First-principles data

* YZrGe [I4/mmm]: PET-MAD-S 1.6 (machine-learned potential) lowest optical phonon at the zone centre (negative if imaginary) 110.4 cm⁻¹
* TiZnIn2 [P4/mmm]: SevenNet-l3i5 (machine-learned potential) lowest optical phonon at the zone centre (negative if imaginary) 81.56 cm⁻¹